Calculated properties

PET-OMat-S+D3(BJ) (machine-learned potential) run on Y2AlGaN4 (R3m) finished: formation energy per atom = -1.18 eV per atom